Relaxed structures from a DFT study of these cases:
- N on O's site with added F near the interface of amorphous SiO2 on amorphous InGaZnO4
- N on O's site near the interface of amorphous SiO2 on amorphous InGaZnO4

They can include metastable forms and reference structures, such as a clean host or a free molecule. Learned potentials proposed many of the starting structures, and made any amorphous part.

A periodic cell (FGa20In20NO149Si35Zn20, charge +6), relaxed in r2SCAN:
246
Lattice="11 0 0 0 11 0 0 0 26.3236" pbc="T T T"
Si 9.355 9.961 0.117
O 6.775 1.815 0.242
Zn 8.811 2.004 0.246
O 7.701 9.967 0.296
O 4.592 10.223 0.321
O 9.936 0.456 0.447
Zn 0.635 5.678 0.392
Ga 6.23 0.098 0.538
O 1.699 7.35 0.47
O 2 2.349 0.588
O 4.704 3.594 0.567
O 1.882 10.236 0.663
In 5.474 5.708 0.871
O 9.742 5.875 1.01
O 6.784 7.352 1.091
O 10.09 8.961 1.168
In 0.794 0.842 1.448
Ga 1.025 8.626 1.74
O 9.244 3.18 1.755
Zn 3.021 3.57 1.835
In 8.758 7.405 1.872
O 1.258 4.733 2.108
O 6.121 10.983 2.367
Zn 4.702 9.464 2.473
Ga 10.776 3.709 2.616
O 4.425 5.41 2.636
O 2.817 8.556 2.671
Zn 8.119 2.472 3.044
O 0.542 2.097 3.1
O 0.109 7.52 3.062
O 0.723 10.339 3.06
Zn 7.633 10.323 3.391
O 3.578 2.636 3.454
O 8.295 8.555 3.548
Zn 3.763 7.039 3.554
O 6.498 2.976 3.841
Ga 5.632 4.633 3.798
O 7.145 5.705 3.823
Zn 0.953 5.927 3.771
O 8.79 0.866 3.869
In 5.232 1.301 3.884
Ga 2.323 9.929 3.895
O 3.959 10.67 3.952
O 5.282 8.19 4.051
O 10.384 4.507 4.303
In 10.83 0.743 4.554
In 10.082 8.326 4.707
Zn 6.971 7.524 4.796
O 2.53 6.317 4.894
O 6.548 10.899 5.043
Ga 2.761 2.356 5.063
In 8.505 5.03 5.228
Zn 5.131 9.589 5.396
O 1.72 0.911 5.478
O 4.837 4.673 5.456
O 1.936 9.243 5.506
O 8.684 7.024 5.799
O 9.979 10.122 5.77
O 4.423 1.925 5.931
In 8.229 0.642 6
O 0.235 7.018 5.953
Zn 0.048 3.658 6.077
O 2.002 3.72 6.125
O 9.986 1.94 6.229
Ga 3.253 5.182 6.26
Ga 1.907 7.637 6.329
Ga 5.53 3.358 6.619
O 7.144 4.291 6.799
O 6.376 8.275 6.902
O 9.716 4.754 7.086
O 4.204 10.059 7.06
O 6.496 1.716 7.236
In 2.12 10.66 7.157
Ga 10.078 6.639 7.333
O 3.241 6.763 7.373
Ga 4.834 0.752 7.529
Zn 10.429 9.673 7.671
O 4.005 4.059 7.84
Zn 4.698 8.152 7.801
O 1.44 8.757 7.976
Ga 7.674 8.829 8.048
O 8.27 10.637 7.95
Zn 10.514 1.716 8.193
Ga 8.31 3.99 8.175
O 9.392 8.127 8.203
O 3.144 1.241 8.28
O 0.472 0.096 8.512
Ga 2.512 2.969 8.493
O 0.642 3.295 8.681
O 0.431 6.213 8.662
Ga 7.389 1.079 8.795
O 8.761 2.315 8.808
O 5.789 0.212 9.167
O 6.295 3.527 9.273
Zn 4.674 5 9.384
In 2.064 7.358 9.387
Ga 10.789 4.766 9.55
O 8.813 5.195 9.548
O 4.148 8.271 9.659
O 7.343 8.479 9.884
Zn 0.854 10.056 10.205
O 2.927 3.136 10.312
Ga 7.806 6.599 10.34
O 3.275 5.962 10.438
O 6.028 6.129 10.387
N 6.192 3.173 10.488
In 4.714 10.083 10.518
O 7.005 2.306 10.91
O 10.07 10.71 10.878
O 2.622 10.424 11.119
O 5.332 3.679 11.181
O 1.14 8.245 11.16
O 0.374 5.021 11.276
Ga 4.645 7.009 11.253
In 8.644 9.331 11.309
Zn 2.313 4.572 11.394
In 2.845 1.466 11.459
O 4.934 0.844 11.722
O 8.917 7.233 11.702
O 9.533 2.693 11.932
Ga 10.316 1.057 12.136
O 4.696 8.658 12.197
O 1.012 1.717 12.377
In 0.029 6.861 12.379
In 7.809 3.008 12.914
Zn 0.037 3.783 12.903
F 7.16 4.951 12.905
In 2.532 9.06 12.918
O 4.271 5.939 12.978
O 7.51 9.456 13.049
Si 5.019 1.231 13.32
O 2.118 4.454 13.329
O 9.728 0.026 13.602
O 3.447 1.434 13.623
O 5.784 2.66 13.588
O 1.941 7.104 13.565
O 10.262 8.432 13.643
O 10.118 5.432 13.709
Zn 8.376 7.691 13.664
Ga 5.69 9.127 13.779
Si 2.85 5.797 13.869
O 5.863 0.063 14.04
O 1.191 10.278 14.017
In 5.377 4.604 14.187
Si 10.642 9.85 14.31
Zn 7.812 0.077 14.409
In 1.568 1.426 14.524
O 10.854 2.652 14.515
O 6.501 7.569 14.478
O 8.232 1.995 14.642
O 3.959 9.196 14.65
Si 9.787 5.472 15.302
O 3.536 5.504 15.352
Si 9.546 2.546 15.461
O 8.641 6.662 15.477
O 6.469 5.177 15.717
O 9.154 4.076 15.827
Si 6.999 6.671 15.778
O 10.251 9.912 15.876
O 0.12 5.813 16.113
Si 3.988 9.579 16.267
O 1.955 1.969 16.385
O 5.402 10.327 16.495
O 9.856 1.452 16.591
O 7.893 10.741 16.56
O 2.754 10.514 16.667
O 4.393 3.579 16.828
Si 9.504 10.904 16.927
Si 3.632 5.008 16.975
O 6.618 7.422 17.128
O 4.079 8.255 17.166
Si 6.485 0.082 17.404
O 6.238 1.679 17.357
Si 2.444 0.916 17.485
O 2.136 4.933 17.527
Si 0.63 5.526 17.629
Si 4.96 2.513 17.944
O 4.554 5.931 17.927
Si 5.215 7.41 17.971
O 3.796 1.426 18.225
O 0.624 6.967 18.345
O 10.657 4.464 18.355
O 9.898 10.593 18.432
O 1.318 0.624 18.58
O 6.551 10.504 18.897
Si 10.879 0.599 19.295
O 10.097 2.008 19.283
O 5.411 3.299 19.269
O 5.697 8.024 19.385
Si 10.417 3.535 19.668
O 2.644 8.018 19.704
Si 1.161 7.364 19.811
Si 5.879 9.532 20.017
O 3.215 4.208 20.367
O 4.353 9.936 20.366
O 0.778 3.46 20.526
O 9.184 4.126 20.547
O 0.199 8.44 20.531
Si 4.788 3.966 20.6
O 1.252 6.016 20.686
O 0.107 0.054 20.778
O 5.427 5.433 20.896
Si 3.353 8.802 20.942
Si 1.808 4.556 21.062
O 6.696 9.605 21.397
Si 0.633 9.698 21.469
O 2.219 9.6 21.762
O 5.015 2.994 21.871
O 4.089 7.661 21.853
Si 8.871 3.936 22.116
Si 5.058 6.401 22.143
O 7.594 2.999 22.387
O 1.945 4.532 22.67
O 6.449 6.989 22.698
O 6.128 0.825 22.781
O 10.234 3.39 22.805
O 8.908 8.01 22.793
Si 6.809 10.367 22.84
Si 6.157 2.425 22.854
O 8.586 5.36 22.867
O 10.943 9.658 22.91
O 8.41 10.581 23.084
Si 7.953 6.796 23.208
O 4.394 5.442 23.298
Si 9.461 9.405 23.412
Si 2.962 4.907 23.845
O 6.154 9.584 24.102
O 5.805 2.89 24.388
Si 10.62 3.33 24.365
O 0.752 2.196 24.628
O 2.409 6.174 24.72
O 3.028 3.545 24.753
O 7.837 6.804 24.849
O 2.93 8.948 25.02
O 9.622 9.309 25.017
O 2.986 0.765 25.094
O 9.15 3.048 25.064
O 10.957 4.765 25.097
Si 2.241 2.228 25.289
Si 2.876 7.432 25.626
In 6.39 8.238 25.556
In 8.823 5.105 25.661
Si 3.095 10.33 25.871
Si 5.968 3.15 25.96
O 4.446 7.157 26.073
O 6.924 4.457 26.263

A periodic cell (FGa20In20NO149Si35Zn20, charge +5, net moment 1 μB), relaxed in r2SCAN:
246
Lattice="11 0 0 0 11 0 0 0 26.3236" pbc="T T T"
Si 9.398 10.075 0.086
O 6.775 1.888 0.348
Zn 0.66 5.733 0.31
O 7.743 10.066 0.283
O 4.64 10.261 0.339
Zn 8.803 2.095 0.352
O 9.967 0.556 0.491
O 1.708 7.412 0.532
Ga 6.264 0.162 0.642
O 2.074 2.39 0.608
O 4.707 3.695 0.626
O 1.946 10.284 0.703
O 9.778 5.967 0.953
In 5.58 5.777 1.061
O 10.163 9.051 1.097
O 6.864 7.441 1.157
In 0.86 0.903 1.459
O 9.175 3.285 1.849
Ga 1.005 8.713 1.766
Zn 3.058 3.649 1.876
In 8.886 7.529 1.871
O 1.257 4.762 2.036
Zn 4.605 9.511 2.493
O 6.079 10.98 2.451
Ga 10.766 3.767 2.608
O 4.313 5.422 2.707
O 2.716 8.53 2.779
O 0.452 2.125 3.104
Zn 7.99 2.59 3.098
O 0.015 7.613 3.115
O 0.717 10.391 3.053
O 6.206 2.924 3.441
Zn 1.066 6.069 3.515
O 8.362 8.735 3.499
Zn 7.609 10.46 3.524
O 3.409 2.713 3.582
O 7.017 5.611 3.608
Zn 3.702 7.039 3.655
In 5.061 1.303 3.946
Ga 5.496 4.556 3.855
O 5.225 8.225 3.982
Ga 2.218 9.863 4.037
O 3.816 10.668 3.957
O 8.698 1.095 4.104
O 10.403 4.695 4.204
Zn 6.941 7.517 4.42
In 10.734 0.693 4.48
In 10.023 8.3 4.91
In 8.465 5.088 5.026
O 2.438 6.27 4.965
O 6.423 10.988 5.134
Ga 2.626 2.371 5.191
O 1.467 9.155 5.538
Zn 5.193 9.501 5.473
O 1.515 0.952 5.561
O 4.974 4.7 5.633
O 8.441 7.053 5.563
O 9.811 10.241 5.775
Zn 0.367 4.792 5.934
O 4.36 1.941 5.994
O 7.446 3.423 6.042
In 8.032 0.708 6.184
O 0.107 6.853 6.202
O 1.964 3.791 6.268
Ga 3.343 5.175 6.388
Ga 1.77 7.612 6.519
Ga 5.593 3.332 6.82
O 3.887 10.02 6.85
O 6.184 8.287 6.889
O 9.665 4.835 6.951
In 1.833 10.606 7.221
O 9.461 1.739 7.345
Ga 8.701 3.371 7.421
O 3.227 6.761 7.382
Ga 4.543 0.676 7.512
O 6.201 1.715 7.731
Ga 10.043 6.553 7.82
Zn 9.979 10.007 7.765
O 3.893 3.962 7.91
Zn 4.546 8.265 7.852
O 9.313 8.206 7.968
O 7.991 10.497 8.002
Ga 7.504 8.643 8.063
O 1.583 8.674 8.196
O 2.892 1.202 8.288
O 6.482 4.564 8.401
Ga 2.317 2.963 8.458
O 0.695 5.988 8.644
O 0.322 10.995 8.658
O 0.489 3.198 8.922
O 5.383 10.624 8.902
Ga 6.923 0.611 9.088
O 8.079 3.162 9.187
Zn 10.408 1.593 9.273
N 7.005 3.931 9.416
O 9.188 5.726 9.475
In 2.275 7.104 9.496
Zn 4.484 4.299 9.748
Ga 10.828 4.761 9.708
O 4.288 7.951 9.762
O 7.343 8.315 9.907
Zn 0.919 9.671 10.148
O 2.945 3.105 10.304
O 6.173 3.347 10.259
O 3.441 5.689 10.627
Ga 7.995 6.636 10.605
In 4.647 9.844 10.611
O 7.613 0.468 10.744
O 2.618 10.252 11.093
O 10.362 10.415 11.051
O 1.315 7.984 11.191
In 2.862 1.292 11.277
O 9.765 2.237 11.271
In 8.507 9.551 11.288
O 0.413 4.98 11.418
O 6.398 6.032 11.371
Ga 4.734 6.861 11.412
O 4.945 0.764 11.479
Zn 2.282 4.389 11.642
In 7.762 2.209 11.902
O 9.054 7.476 11.862
Ga 10.637 0.83 12.227
F 8.159 4.286 12.23
O 1.17 1.796 12.28
O 4.718 8.579 12.292
In 0.102 6.911 12.539
Zn 10.35 3.825 12.597
O 5.937 2.721 12.855
Si 5.085 1.329 13.038
In 2.582 8.951 13.024
O 4.401 5.885 13.109
O 7.528 9.544 13.139
In 6.218 4.793 13.185
O 3.562 1.632 13.397
O 2.348 4.322 13.578
O 2.075 6.959 13.603
O 10.092 5.488 13.705
O 9.82 10.976 13.655
Zn 8.504 7.923 13.827
Ga 5.721 9.21 13.826
O 5.835 0.208 13.91
O 10.416 8.371 13.941
O 1.289 10.261 13.908
O 8.228 2.043 14.074
Si 3.053 5.729 14.062
O 10.732 2.73 14.154
Zn 7.808 0.153 14.345
In 1.818 2.337 14.3
Si 10.809 9.87 14.397
O 6.57 7.69 14.534
O 4.01 9.213 14.685
Si 9.407 2.566 15.09
O 6.485 5.106 15.127
Si 9.736 5.447 15.286
O 8.611 6.628 15.534
O 3.463 5.713 15.609
Si 6.945 6.542 15.645
O 9.06 4.03 15.67
O 10.409 10.013 15.959
O 0.077 5.708 16.117
O 2.001 2.014 16.223
O 9.727 1.553 16.299
Si 4.019 9.615 16.287
O 5.421 10.413 16.433
O 7.899 10.796 16.462
O 2.754 10.496 16.699
Si 9.514 0.036 16.822
O 4.412 3.667 16.955
Si 3.562 5.034 17.096
O 6.507 6.977 17.109
O 4.19 8.308 17.192
Si 2.428 0.969 17.346
Si 6.514 0.133 17.356
O 6.251 1.725 17.387
O 2.048 4.802 17.617
Si 0.593 5.513 17.637
Si 4.946 2.526 17.976
Si 5.198 7.333 18.002
O 3.763 1.439 18.152
O 4.343 5.973 18.164
O 0.685 6.996 18.27
O 1.231 0.812 18.402
O 10.532 4.606 18.445
O 9.802 10.813 18.368
O 6.604 10.502 18.831
Si 10.852 0.743 19.214
O 10.053 2.136 19.309
O 5.806 8.022 19.343
O 5.38 3.201 19.377
O 2.679 8.084 19.637
Si 10.341 3.654 19.733
Si 1.202 7.423 19.73
Si 5.932 9.54 19.956
O 4.404 9.951 20.297
O 3.176 4.17 20.437
O 0.225 8.51 20.422
O 0.697 3.59 20.602
O 9.108 4.206 20.645
O 0.172 0.132 20.659
Si 4.749 3.936 20.66
O 1.308 6.112 20.663
O 5.395 5.409 20.913
Si 3.383 8.846 20.884
Si 1.79 4.642 21.092
O 6.711 9.653 21.362
Si 0.656 9.768 21.36
O 2.239 9.65 21.691
O 4.113 7.7 21.802
O 4.966 3.024 21.983
Si 5.067 6.433 22.119
Si 8.834 3.965 22.209
O 7.55 3.044 22.484
O 6.49 6.997 22.619
O 1.928 4.675 22.709
O 6.106 0.839 22.831
O 8.943 8.038 22.828
O 10.936 9.732 22.79
Si 6.8 10.38 22.822
Si 6.121 2.439 22.937
O 10.196 3.365 22.856
O 8.598 5.378 23.027
O 8.4 10.62 23.047
Si 7.95 6.853 23.24
O 4.4 5.537 23.329
Si 9.483 9.475 23.366
Si 2.984 4.965 23.875
O 6.172 9.538 24.059
Si 10.623 3.35 24.405
O 5.793 2.885 24.482
O 0.769 2.23 24.68
O 3.054 3.566 24.729
O 2.462 6.177 24.852
O 7.792 6.898 24.876
O 9.696 9.472 24.972
O 3.01 0.791 25.104
O 9.173 3.092 25.149
O 10.967 4.812 25.062
O 2.983 8.961 25.073
Si 2.276 2.264 25.302
In 8.815 5.18 25.631
In 6.377 8.316 25.629
Si 2.926 7.461 25.73
Si 3.14 10.365 25.891
Si 5.968 3.219 26.04
O 4.479 7.207 26.232
O 6.934 4.527 26.3

A periodic cell (FGa20In20NO149Si35Zn20, charge +5, net moment 1 μB), relaxed in r2SCAN:
246
Lattice="11 0 0 0 11 0 0 0 26.3236" pbc="T T T"
O 4.272 7.431 0.015
Si 9.46 10.017 0.159
Zn 9.038 2.032 0.311
O 7.811 10.149 0.284
O 10.175 0.466 0.485
O 6.899 1.984 0.537
Zn 0.515 5.795 0.461
Ga 6.348 0.243 0.598
O 1.998 2.527 0.616
O 1.499 7.569 0.572
O 4.706 3.659 0.678
In 5.378 5.854 0.939
O 9.611 5.994 1
O 2.768 10.69 0.999
O 6.693 7.492 1.12
O 9.99 8.963 1.279
In 1.067 0.863 1.506
O 9.2 3.237 1.824
Zn 2.988 3.726 1.922
In 8.611 7.433 2
Ga 0.744 8.512 2.074
O 1.152 4.823 2.154
Zn 4.053 9.713 2.25
O 5.789 10.832 2.303
Ga 10.748 3.698 2.639
O 4.242 5.414 2.671
Zn 7.888 2.432 2.871
O 2.541 8.486 2.914
O 0.666 10.314 2.986
O 0.482 2.07 3.118
O 10.78 7.45 3.296
Zn 7.337 10.229 3.399
O 3.33 2.565 3.489
O 6.2 2.921 3.492
O 8.533 0.803 3.716
Zn 3.553 6.989 3.705
O 8.072 8.515 3.714
Ga 5.454 4.572 3.81
O 6.967 5.661 3.805
In 5.014 1.263 3.851
Zn 0.757 5.894 3.943
O 3.751 10.586 4.021
Ga 2.066 9.938 4.188
O 10.343 4.456 4.335
O 5.099 7.987 4.281
In 10.561 0.747 4.44
Zn 6.742 7.378 4.945
O 2.325 6.185 5.037
In 9.826 8.229 5.038
Ga 2.584 2.202 5.117
In 8.424 4.892 5.126
O 6.318 10.945 5.053
O 1.52 0.706 5.395
Zn 4.953 9.554 5.364
O 4.753 4.578 5.52
O 1.447 9.078 5.649
O 9.756 10.206 5.7
O 8.357 6.85 5.782
In 8.036 0.616 5.945
O 4.273 1.768 5.928
O 9.602 2.07 6.12
Zn 10.96 3.603 6.128
O 7.216 3.475 6.207
O 10.961 6.859 6.201
O 1.873 3.525 6.273
Ga 3.167 5.085 6.365
Ga 1.64 7.507 6.594
Ga 5.37 3.18 6.661
O 6.24 8.233 6.843
O 3.895 9.933 6.957
O 9.572 4.651 7.077
In 1.839 10.545 7.253
O 3.157 6.693 7.406
Ga 8.51 3.194 7.528
Ga 4.595 0.568 7.614
Zn 9.985 9.964 7.72
O 6.024 1.782 7.8
O 3.861 3.912 7.841
Ga 9.983 6.452 7.789
Zn 4.552 8.115 7.773
O 8.037 10.542 7.826
O 9.285 8.173 7.947
Ga 7.493 8.717 8.097
O 2.919 1.115 8.346
O 1.514 8.656 8.286
O 0.266 0.058 8.549
Ga 2.32 2.882 8.451
O 6.269 5.155 8.552
O 0.683 5.975 8.631
O 8.597 2.007 8.859
O 0.489 3.125 8.899
O 5.647 10.55 8.863
Ga 7.149 0.752 9.035
N 6.955 4.215 8.981
Zn 10.376 1.523 9.511
O 9.189 5.675 9.514
In 2.271 7.091 9.527
Zn 4.496 4.365 9.674
Ga 10.859 4.72 9.689
O 4.334 7.933 9.715
O 6.418 3.575 9.934
O 7.399 8.365 9.933
Zn 0.935 9.681 10.113
O 2.996 3.125 10.263
In 4.763 9.844 10.535
O 3.463 5.703 10.643
Ga 8.055 6.681 10.618
O 7.572 0.411 10.821
O 2.686 10.235 11.015
O 10.423 10.55 11.008
In 2.891 1.28 11.199
O 1.339 8.013 11.22
In 8.576 9.603 11.339
O 4.946 0.8 11.369
O 9.851 2.28 11.416
O 0.459 4.982 11.4
O 6.462 6.077 11.394
Ga 4.782 6.873 11.392
Zn 2.324 4.374 11.637
In 7.852 2.196 11.891
O 9.126 7.524 11.868
F 8.206 4.3 12.229
O 4.77 8.601 12.245
Ga 10.735 0.855 12.335
O 1.267 1.815 12.282
Zn 10.403 3.855 12.625
In 0.158 6.914 12.558
O 5.991 2.761 12.676
Si 5.139 1.365 12.918
In 2.624 8.979 12.959
O 4.45 5.902 13.108
In 6.274 4.81 13.162
O 7.586 9.512 13.195
O 3.645 1.696 13.349
O 2.382 4.355 13.576
O 2.133 6.992 13.61
O 10.149 5.497 13.722
O 9.84 10.935 13.659
O 5.9 0.242 13.775
Ga 5.762 9.212 13.788
Zn 8.544 7.91 13.857
O 1.306 10.271 13.867
O 10.466 8.348 13.994
O 8.27 2.056 14.09
Si 3.105 5.755 14.062
O 10.799 2.696 14.158
Zn 7.828 0.168 14.34
In 1.916 2.372 14.293
Si 10.85 9.854 14.418
O 6.549 7.673 14.547
O 4.047 9.278 14.633
Si 9.463 2.571 15.091
O 6.516 5.076 15.116
Si 9.769 5.465 15.299
O 8.617 6.626 15.518
O 3.494 5.713 15.618
Si 6.945 6.521 15.639
O 9.124 4.037 15.671
O 10.469 10.037 15.982
O 2.063 2.04 16.224
O 0.085 5.763 16.151
Si 4.076 9.681 16.233
O 9.79 1.579 16.313
O 5.452 10.536 16.341
O 7.944 10.844 16.438
O 2.792 10.521 16.684
Si 9.558 0.066 16.826
O 4.443 3.721 17.05
Si 3.566 5.075 17.127
O 6.527 6.914 17.123
O 4.307 8.383 17.135
Si 6.547 0.198 17.307
Si 2.47 0.985 17.352
O 6.293 1.788 17.404
O 2.048 4.823 17.631
Si 0.609 5.57 17.668
Si 4.98 2.55 18.031
Si 5.232 7.371 17.993
O 3.806 1.442 18.159
O 4.298 6.067 18.182
O 0.754 7.065 18.268
O 1.261 0.84 18.403
O 9.824 10.866 18.381
O 10.527 4.699 18.496
O 6.633 10.516 18.75
Si 10.884 0.784 19.23
O 10.118 2.197 19.335
O 5.845 8.061 19.331
O 5.401 3.15 19.472
O 2.751 8.263 19.586
Si 1.326 7.497 19.706
Si 10.318 3.729 19.771
Si 6.028 9.581 19.926
O 4.534 10.029 20.365
O 3.135 3.953 20.509
O 0.318 8.505 20.474
O 1.577 6.164 20.571
O 0.19 0.14 20.667
O 0.632 3.736 20.69
Si 4.72 3.859 20.748
O 9.045 4.228 20.667
O 5.235 5.386 20.942
Si 3.452 8.951 20.881
Si 1.837 4.68 21.112
O 6.929 9.745 21.25
Si 0.71 9.794 21.389
O 2.304 9.753 21.689
O 4.123 7.763 21.783
O 4.994 3.012 22.105
Si 5.054 6.483 22.108
Si 8.811 4.021 22.246
O 6.549 6.984 22.418
O 7.567 3.061 22.567
O 1.963 4.829 22.724
O 0.009 9.725 22.831
Si 6.933 10.362 22.762
O 6.199 0.804 22.869
O 10.199 3.482 22.879
O 8.998 8.035 22.88
Si 6.165 2.401 23.023
O 8.562 5.418 23.092
O 8.505 10.621 23.136
Si 7.908 6.914 23.234
O 4.417 5.705 23.423
Si 9.569 9.449 23.444
O 6.299 9.328 23.815
Si 2.955 5.193 23.924
Si 10.618 3.485 24.426
O 0.793 2.395 24.649
O 5.845 2.767 24.599
O 3.021 3.828 24.838
O 2.371 6.443 24.813
O 7.642 6.95 24.855
O 3.025 1.019 25.044
O 10.92 4.943 25.117
O 9.799 9.387 25.056
O 9.179 3.154 25.169
O 2.795 9.214 25.169
Si 2.271 2.467 25.317
In 8.732 5.259 25.607
In 6.285 8.456 25.611
Si 2.734 7.689 25.784
Si 3.373 10.614 25.789
O 4.997 10.394 26.015
Si 6.009 3.231 26.13
O 6.863 4.618 26.308

A periodic cell (FGa20In20NO149Si35Zn20, charge +4), relaxed in r2SCAN:
246
Lattice="11 0 0 0 11 0 0 0 26.3236" pbc="T T T"
O 4.723 10.257 0
Si 9.383 10.059 0.119
Zn 0.59 5.743 0.343
O 7.726 10.091 0.299
O 6.77 1.897 0.406
Zn 8.837 2.078 0.358
O 9.998 0.537 0.464
O 1.62 7.449 0.539
Ga 6.214 0.166 0.593
O 2.032 2.399 0.589
O 4.672 3.667 0.629
O 2.069 10.329 0.736
O 9.701 5.964 0.933
In 5.483 5.79 1.017
O 6.757 7.46 1.144
O 10.088 9.028 1.161
In 0.88 0.873 1.482
O 9.139 3.28 1.854
Zn 3.009 3.629 1.886
In 8.776 7.47 1.886
Ga 0.954 8.692 1.86
O 1.204 4.753 2.038
O 5.886 10.831 2.365
Ga 10.72 3.747 2.628
Zn 4.543 9.364 2.641
O 4.293 5.378 2.699
O 2.684 8.501 2.843
Zn 7.975 2.419 3.039
O 0.699 10.358 3.043
O 0.447 2.121 3.102
O 10.978 7.561 3.14
Zn 7.493 10.254 3.318
O 3.372 2.602 3.53
O 6.229 2.85 3.516
Zn 0.991 6.002 3.583
O 8.24 8.544 3.564
O 8.66 0.76 3.695
O 7.03 5.571 3.682
Zn 3.634 6.958 3.714
Ga 5.516 4.517 3.822
In 5.028 1.229 3.918
O 5.167 8.098 4.114
Ga 2.152 9.902 4.113
O 3.818 10.569 4.088
O 10.372 4.68 4.228
In 10.657 0.784 4.518
Zn 6.877 7.413 4.649
In 9.97 8.175 4.92
O 2.374 6.179 4.992
O 6.384 10.891 5.041
In 8.43 4.979 5.138
Ga 2.618 2.285 5.168
O 1.576 0.79 5.455
Zn 5.107 9.485 5.521
O 4.87 4.621 5.555
O 1.502 9.082 5.599
O 8.444 6.94 5.708
O 9.85 10.113 5.705
In 8.109 0.439 5.927
O 4.321 1.832 5.969
Zn 0.309 4.639 5.986
O 9.56 1.92 6.061
O 0.071 6.768 6.237
O 7.31 3.561 6.276
O 1.939 3.675 6.275
Ga 3.288 5.12 6.381
Ga 1.715 7.548 6.583
Ga 5.481 3.225 6.712
O 6.217 8.261 6.899
O 3.917 9.979 6.998
O 9.677 4.672 7.061
In 1.872 10.574 7.228
Ga 8.791 3.058 7.334
O 3.21 6.718 7.393
Ga 4.6 0.631 7.65
Zn 10.043 9.904 7.712
Ga 9.983 6.468 7.838
O 6.035 1.838 7.862
O 3.899 3.94 7.876
Zn 4.576 8.157 7.856
O 8.08 10.517 7.866
O 9.303 8.157 8.034
Ga 7.501 8.707 8.1
O 1.536 8.649 8.243
O 2.918 1.16 8.368
Ga 2.336 2.928 8.481
O 0.303 0.022 8.56
O 0.703 5.948 8.66
O 8.661 2.032 8.809
O 6.297 5.038 8.778
O 5.657 10.617 8.897
Ga 7.196 0.798 9.005
O 0.522 3.108 8.999
N 7.034 4.165 9.269
Zn 10.391 1.495 9.522
In 2.257 7.11 9.535
O 9.216 5.715 9.556
Zn 4.513 4.377 9.71
Ga 10.851 4.706 9.72
O 4.306 7.975 9.771
O 7.375 8.389 9.951
Zn 0.945 9.744 10.121
O 6.44 3.487 10.171
O 3.027 3.148 10.305
Ga 8.048 6.717 10.632
In 4.793 9.892 10.56
O 3.456 5.733 10.662
O 7.578 0.465 10.805
O 2.698 10.271 11.03
O 10.41 10.641 10.998
In 2.897 1.31 11.239
O 1.315 8.066 11.21
In 8.567 9.654 11.311
O 9.801 2.353 11.441
O 0.453 5.016 11.43
O 6.461 6.129 11.445
Ga 4.773 6.91 11.408
O 4.956 0.823 11.456
Zn 2.311 4.4 11.645
In 7.777 2.272 11.843
O 9.124 7.579 11.868
Ga 10.687 0.938 12.346
O 1.249 1.853 12.293
F 8.172 4.351 12.304
O 4.765 8.643 12.27
In 0.14 6.949 12.546
Zn 10.364 3.897 12.642
O 5.962 2.784 12.8
Si 5.118 1.384 13.007
In 2.62 9.008 12.954
O 4.436 5.946 13.13
In 6.247 4.846 13.206
O 7.566 9.568 13.167
O 3.611 1.685 13.412
O 2.376 4.378 13.59
O 2.11 7.019 13.6
O 10.121 5.54 13.725
O 9.843 10.964 13.662
Zn 8.534 7.963 13.838
Ga 5.749 9.252 13.81
O 5.867 0.257 13.876
O 1.314 10.285 13.89
O 10.454 8.377 13.998
O 8.253 2.076 14.089
Si 3.081 5.788 14.063
O 10.773 2.725 14.175
Zn 7.826 0.2 14.322
In 1.884 2.402 14.311
Si 10.85 9.882 14.417
O 6.581 7.728 14.552
O 4.028 9.259 14.66
Si 9.431 2.591 15.098
O 6.492 5.14 15.158
Si 9.752 5.489 15.3
O 3.466 5.753 15.622
O 8.623 6.661 15.551
O 9.095 4.063 15.671
Si 6.955 6.58 15.657
O 10.457 10.062 15.98
O 0.089 5.749 16.135
O 1.991 2.04 16.239
O 9.738 1.593 16.326
Si 4.033 9.656 16.257
O 5.429 10.468 16.402
O 7.918 10.825 16.46
O 2.763 10.524 16.692
Si 9.53 0.071 16.827
O 4.412 3.703 16.979
Si 3.562 5.073 17.105
O 6.523 7.009 17.127
O 4.215 8.353 17.171
Si 6.525 0.171 17.332
Si 2.43 0.99 17.351
O 6.26 1.764 17.382
O 2.05 4.834 17.634
Si 0.598 5.549 17.653
Si 4.95 2.549 17.983
Si 5.202 7.374 17.996
O 3.772 1.456 18.151
O 4.336 6.021 18.169
O 0.696 7.037 18.277
O 1.244 0.827 18.425
O 9.806 10.842 18.378
O 10.525 4.651 18.461
O 6.595 10.531 18.802
Si 10.856 0.766 19.228
O 10.061 2.166 19.317
O 5.797 8.057 19.345
O 5.383 3.197 19.399
O 2.691 8.165 19.624
Si 10.315 3.69 19.742
Si 1.233 7.465 19.728
Si 5.952 9.575 19.945
O 4.438 9.994 20.342
O 3.143 4.095 20.431
O 0.242 8.521 20.447
O 0.654 3.643 20.63
O 9.067 4.232 20.643
O 1.388 6.141 20.633
O 0.155 0.146 20.676
Si 4.72 3.913 20.678
O 5.313 5.406 20.919
Si 3.392 8.895 20.893
Si 1.791 4.656 21.088
O 6.793 9.696 21.309
Si 0.656 9.788 21.381
O 2.245 9.701 21.695
O 4.086 7.723 21.802
O 4.942 3.016 22.011
Si 5.033 6.45 22.119
Si 8.797 4 22.213
O 7.514 3.076 22.487
O 6.482 7 22.539
O 1.925 4.712 22.699
O 6.13 0.833 22.823
O 10.947 9.722 22.816
Si 6.848 10.383 22.79
O 10.156 3.4 22.854
O 8.932 8.046 22.852
Si 6.108 2.431 22.954
O 8.561 5.406 23.046
O 8.439 10.642 23.057
Si 7.901 6.887 23.249
O 4.378 5.582 23.36
Si 9.491 9.473 23.4
Si 2.952 5.003 23.889
O 6.231 9.459 23.953
Si 10.576 3.378 24.407
O 5.784 2.839 24.509
O 0.732 2.27 24.654
O 3.021 3.601 24.732
O 2.39 6.205 24.851
O 7.687 6.918 24.873
O 2.95 0.824 25.034
O 2.873 8.978 25.025
O 9.69 9.446 25.005
O 9.128 3.097 25.146
O 10.91 4.84 25.063
Si 2.234 2.29 25.286
In 8.748 5.197 25.604
In 6.262 8.375 25.634
Si 2.825 7.502 25.727
Si 3.138 10.393 25.811
Si 5.95 3.206 26.064
O 4.377 7.244 26.232
O 6.879 4.543 26.294
